First-principles data

the reaction Al(CH3)2Cl* → Al(CH3)Cl* + CH3* on Al-terminated RuAl(100) precovered with 1.9 chd per nm², 1.61 nm² cell, chd: 1,3-cyclohexadiene by rev-vdW-DF2 → length of the breaking Al-C bond in the transition state 3.52 Å, abs(ν_imag) at the TS, rigid slab 195 1/cm, Q_ads^TS (Bader, net) -0.45 e, E_ZPE(TS) − E_ZPE(IS) -0.05 eV
Al(C2H5)(CH3)* → Al(C2H5)* + CH3* on aluminum-terminated D0₂₃-phase ZrAl3(110) by rev-vdW-DF2 → length of the breaking Al-C bond in the transition state 2.53 Å, abs(ν_imag) at the TS, rigid slab 48 1/cm, Q_ads^TS (Bader, net) -0.66 e, E_ZPE(TS) − E_ZPE(IS) 0.00 eV